Simulation summary

With r²SCAN, we obtain for BaSnO2 (R3m) a mean electron effective mass of 1.08 electron masses.